Simulation summary

When ordered Zr0.5Ti0.5W6 (space group No. 65) is calculated with PBE (remark: doubtful: it includes the strain energy of another functional's geometry), the energy relative to the composition-weighted average of TiW6 and ZrW6 in their Fmmm forms is 0.938 meV/atom.